Simulation summary

r2SCAN+rVV10 gives Li2B3N3Br2 (P321) a mass density of 2.59 g/cc, a formation energy ΔE_cp relative to the most competing phases of 33 meV/atom and an energy of cohesion of 5.46 eV atom⁻¹.
r2SCAN meta-GGA predicts that KLiCuF5 (Amm2) has a net spin moment of 0.00 μB/atom.
r2SCAN meta-GGA gives Rb7CaLu6F27 (Imm2) a V/N of 19.9 Å3/atom.
r2SCAN meta-GGA gives InZrTe2 (R-3m) an E_f of -0.69 eV atom⁻¹.